DFT results

* low-cristobalite SiO2(101) with surface Si–CH3 species at an areal density of 4.9 nm⁻², C atom (in CO; bonded to O, and to C and Si of the surface) of reacted CO (turned into C2H3O (with CH3 from the slab, on Si)), surface coverage 0.61 nm⁻²: HSE06 ΔSCF on r2SCAN+rVV10 geometries (remark: not checked against measurements; other products may be lower; less sure, as electrons probably drifted into a level that the hole pulls down) C 1s core-level shift with respect to O-bound C in gaseous CO -4.48 eV
* non-crystalline InGaZnO4 formed by cooling at 3 kelvin per picosecond, O atom (bonded to 1 In, 1 Ga and 1 Zn; 3.31 Å from the defect) at an O vacancy (charge 0; the missing O was bonded to 2 In, 1 Ga and 1 Zn; nearest metals Zn at 1.5 Å, In at 1.9 Å, Ga at 2.1 Å, In at 3.0 Å and Ga at 3.6 Å): LAK on r2SCAN geometries (remark: such values missed their lab check; a learned potential made the glass; includes a lasting rearrangement of the glass) nuclear quadrupole coupling constant C_Q of ¹⁷O 4.17 MHz